First-principles data

| Crystal | Method | Remark | In_Ru–V_Ru pair migration barrier along [0001] [eV] | Activation energy for migration of the In interstitial or interstitialcy along [0001] [eV] |
|---|---|---|---|---|
| In diffusion along the Σ7 (21-30)[0001] symmetric tilt grain boundary in hcp Ru | DFT-PBEsol | the same calculation in r2SCAN missed its lab check | 2.74 | 3.46 |